Calculated properties

With r²SCAN+D3(BJ), we obtain for a neutral selenium-on-tungsten antisite (Se(W)) in ordered W0.5Mo0.5Se2 (P-6m2) (24 atoms/cell) an average outward movement of the atoms coordinating the defect site of 0.085 Å and a largest displacement of a host atom of 0.149 Å. Calculations on a neutral Pd-on-Se antisite in PdSe2 (Pa-3) (24-atom cell) with DFT (PBE) yield an average outward movement of the atoms coordinating the defect site of 0.040 Å and a largest displacement of a host atom of 0.177 Å. Calculations on a neutral vacancy on the nitrogen sublattice (V(N)) (next to 2 Sc and 4 Y) in YScN2 (P-1) (24 atoms/cell) with DFT (LDA) yield an average outward movement of the atoms coordinating the defect site of 0.056 Å and a largest displacement of a host atom of 0.128 Å. With PBE+D3(BJ), we obtain for a neutral vacancy on the sulfur sublattice (V(S)) (site 1 of 5) in ordered WS1.25Te0.75 (Pm) (24 atoms/cell) an average outward movement of the atoms coordinating the defect site of -0.033 Å and a largest displacement of a host atom of 0.045 Å.